PBEsol ΔSCF on r2SCAN+rVV10 geometries gives a surface Hf atom (bonded to 6 O, and to N of the adsorbate; 1.1 Å below the adsorbate-free surface's top heavy atom) beside the adsorbed product of the step O-Hf(C5H5)(NMe2)2* + H2O → O-Hf(C5H5)(NMe2)(OH)* + HNMe2 (earlier: HfCp(NMe2)3 binds at O-H and loses NMe2 as HNMe2) on hydroxylated (001) surface of monoclinic HfO<sub>2</sub> with 7.6 bridging OH groups per nm² (adsorption density 0.95 nm⁻²) (remark: its lab check passed, but had no case like this; the product may have lower forms; less sure for a transition metal in a compound) a Hf 4f7/2 binding energy shift relative to the substrate peak of 0.13 eV.